Calculated properties

CdIn2PbO6 (#146) was studied in PBEsol, where its calculated electronic band gap equals 0.2 eV.
Within HSE06, Cu3Si (#25) is found to have a calculated electronic band gap of 0.0 eV.
NiPtCuAl (Pmmm) was studied in HSE06, where its calculated electronic band gap equals 0.0 eV.
BaPdPbSi2 (I4mm) was studied in HSE06, where its calculated electronic band gap equals 0.0 eV.
Within PBEsol, In3AlAsSb3 (#160) is found to have a calculated electronic band gap of 0.0 eV.
BaRu2Cd (#166) was studied in HSE06, where its calculated electronic band gap equals 0.0 eV.
Nb3Co (#223) was studied in MN12-SX, where its calculated electronic band gap equals 0.0 eV.
LaTi2In3 (#123) (in the LaSc2In3 lattice) was studied in PBEsol+DMFT, where its calculated electronic band gap equals 0.0 eV.
Within HSEsol, NiPtF6 (#148) is found to have a calculated electronic band gap of 4.4 eV.
CaCu2Si2N (#69) was studied in PBEsol, where its calculated electronic band gap equals 0.0 eV.
Within HISS+SOC, PtBr3I (#12) is found to have a calculated electronic band gap of 1.0 eV.
HfGeO4 (#88) (uniaxial ε_[100] = +2.4%, ε⊥ = 0) was studied in optB86b-vdW, where its calculated electronic band gap equals 4.1 eV.
Within HSEsol, In2AlN3 (#164) (+1.6% biaxial strain parallel to (0001)) is found to have a calculated electronic band gap of 1.9 eV.
Within HSE06, Ba2GeSe4 (#40) is found to have a calculated electronic band gap of 2.8 eV.
Sc2ZnSnO6 (#146) (-1% strain applied along the [0001] axis) was studied in DD-r2SCANH, where its calculated electronic band gap equals 5.9 eV.
Within HSE06, SnV2O6 (#15) (in the SnNb2O6 lattice) is found to have a calculated electronic band gap of 1.8 eV.
Within PBEsol+DMFT, AgCr4NiS8 (#216) is found to have a calculated electronic band gap of 0.0 eV.
InGa3Te3S (#156) was studied in r2SCAN+D3(BJ), where its calculated electronic band gap equals 0.9 eV.
Within r2SCANh, CdZn5S3Se3 (#156) is found to have a calculated electronic band gap of 2.4 eV.
K2GeF2Cl4 (#139) was studied in HSE06, where its calculated electronic band gap equals 4.6 eV.
Within optB88-vdW, NbCoNiAl (#216) (+1% strain applied along the [111] axis) is found to have a calculated electronic band gap of 0.0 eV.
Within r2SCAN+rVV10, WPd4 (I4/m) is found to have a calculated electronic band gap of 0.0 eV.
Within HSE06, Zr2PdSb3 (P-4m2) (+3% biaxial strain in the (001) plane, other dimensions held) is found to have a calculated electronic band gap of 0.0 eV.
fcc Cu (-2% strain applied along the [001] axis) was studied in PBEsol, where its calculated electronic band gap equals 0.0 eV. Measurements on unstrained Cu (Fm-3m) find a band gap of 0 eV (a metal, no gap).